Calculated properties

| compound | symmetry | case | theory | remark | result |
|---|---|---|---|---|---|
| reaction Ni(tmeda)Cl2(g) → Ni(s) + 5/2 C(s) + N2(g) + 7/2 CH4(g) + 2 HCl(g) | - | tmeda: tetramethylethylenediamine | optB88-vdW//rev-vdW-DF2 | this method missed its lab check, putting depositions too far uphill | electronic reaction energy ΔE<sub>r</sub> -0.92 eV; ΔG<sub>rxn</sub> (200 °C, each gas at 1 bar) -5.42 eV; ΔG<sub>rxn</sub> (300 °C, each gas at 1 bar) -6.22 eV; ΔG<sub>rxn</sub> (400 °C, each gas at 1 bar) -7.02 eV |
| the reaction AlH2(CH3)* → AlH(CH3)* + H* on Al-terminated Ni2Al3(10-11) | - | - | r2SCAN+rVV10//rev-vdW-DF2 | this method puts whole depositions too far uphill | reaction energy with each species adsorbed separately 0.05 eV |
| beta-gallia | - | As dopant on a Ga site (As<sub>Ga</sub>), charge +1, spin 1/2, on the Ga site with 4 O at a mean 1.84 Å, about Cs symmetry, nucleus: Ga with 6 O at 1.93 to 2.07 Å, 3.35 Å from the atom with the most spin, mean of 2 alike | HSE06 | this charge is never the stable one; the isotropic part lacks core polarization | ⁶⁹Ga principal hyperfine coupling constant (smallest in magnitude) 33.7 MHz; gallium-69 hyperfine parameter along the principal axis of second-strongest coupling 33.9 MHz; largest-magnitude principal value of the ⁶⁹Ga hyperfine tensor 42.1 MHz |
| AlN:Zn,Ti (8.33 and 8.33 cat%, respectively), layered hexagonal structure with the layers fixed flat | - | -2% biaxial strain relative to the wurtzite phase's (0001) plane, one Al<sub>40</sub>Zn<sub>4</sub>Ti<sub>4</sub>N<sub>48</sub> SQS cell | PBEsol | not checked against measurements | energy relative to the wz film 470.5 meV per formula unit |
| adsorbate-free (-111) face of monoclinic-phase HfO<sub>2</sub> | - | band of the C-H stretch of CH3 bonded to Si (one mode per cell) at the reacting site after the step SiMe3Cl → SiMe3* + Cl*, 1.3 nm² supercell | rev-vdW-DF2 | not checked against measurements; the product may have lower forms | per-cell infrared absorption intensity for light polarized normal to the surface 5.0 km/mol |
| polar orthorhombic (Pca21) ZrO2 with Ga on 12.5% of the cation sites and compensating vacancies on 3.12% of the O sites | - | clamped to the polar phase's (111) plane at +2% biaxial strain, in its own lowest orientation, one quasi-random Zr28Ga4O62 cell | PBEsol | not checked against measurements; the best-oriented polar phase is strongly distorted | shortest pseudocubic lattice parameter 5.056 Å; intermediate-length cell edge in the pseudocubic setting 5.119 Å; longest pseudocubic lattice parameter 5.279 Å |
| thermal ALD cycle Co(CO)<sub>3</sub>(NO) / purge / CH<sub>3</sub>CH(CH<sub>3</sub>)OH / purge for Co on Co(0001) | - | doses: 10 Pa for 2 s then 100 Pa for 10 s, with 5 s purges | a mean-field microkinetic model on optB88-vdW//rev-vdW-DF2 (worse than guessing on published processes) | this model missed its lab check; the model has no sink for the precursor's carbon, so any that stays limits growth; unlimited, CVD-like growth from an endless supply of gas, with solid CoN (which is unstable to its elements at 300 °C, and so stands for an impure film) favoured; the precursor alone deposits more if its residues can form a compound | net Co deposition per ALD cycle at 300 °C 27 atoms/nm²; net Co deposition per ALD cycle at 400 °C 1100 atoms/nm² |
| (0001) surface of β-Si<sub>3</sub>N<sub>4</sub> bearing 6.0 NH<sub>2</sub> and 6.0 NH per square nanometer | - | band of the Si-N stretch of NH2 bonded to Si (mixed with the motion of the slab's own bonds; rock of NH2 bonded to Si; 7 modes per cell) at the reacting site after the step N-MoF5* + N2H4 → N-MoF4(NHNH2)* + HF (earlier: MoF6 binds at N-H and loses F as HF; one surface proton had also moved), 1.5 nm² supercell | PBEsol | such values missed their lab check in r2SCAN+rVV10; the product may have lower forms | mean harmonic wavenumber weighted by IR intensity 856 1/cm |
| amorphous indium zinc oxide with an atomic In:Zn ratio of 1:1 | - | O atom (bonded to 2 In and 1 Zn at 1.94 to 2.21 Å), defect-free quenched configuration #6 | HSE06 on r2SCAN geometries | such values missed their lab check; a learned potential made the glass | ¹⁷O quadrupole coupling constant (C_Q) 4.48 MHz |
| bare In<sub>0.5</sub>Ga<sub>0.5</sub>As(110) surface | - | O atom (bonded to Mo, and to Ga of the surface) of intact adsorbed MoO2Cl2, adsorbate coverage of 0.69 per nm² | HSE06 ΔSCF on r2SCAN+rVV10 geometries | not checked against measurements; the alloy is an ordered stand-in; less sure, as electrons probably drifted into a level that the hole pulls down | O 1s binding energy shift relative to O bonded to Mo in gas-phase MoO<sub>2</sub>Cl<sub>2</sub> -2.50 eV |
| rhodium silicide | Pnma | Y diffusion by exchange with a vacancy, Rh-site species + V_Rh pair, cell setting b < a < c, chemical-potential range cut off by elemental precipitation or spontaneous vacancies, stability against other compounds not imposed | r²SCAN | this method missed its lab check; may not be converged with the cell's size; an upper bound; diffusion in real samples may be far faster | activation energy of diffusion with equilibrium vacancies, Rh-rich 3.73 eV; activation energy of diffusion with equilibrium vacancies, Si-rich 2.04 eV |
| tetragonal SrTiO3 | I4/mcm | Hg on Ti's site, net spin 0 μB at charge +2 and 1 μB at charge +1 | HISS | one charge is never the lowest (negative U); depends on the cell's size; may include a distortion of the host itself; such values missed their lab check | PL FWHM (0 K, electron capture, initial charge +2) 0.70 eV |